{"formula": "the reaction Ru(CH2CHCHCH2)* + O* → Ru* + CH2CHCHCH2O* on Ru(0001)", "xc": "rev-vdW-DF2", "remark": "this method puts whole depositions too far uphill", "ΔE_rxn (species adsorbed separately) [eV]": 0.82}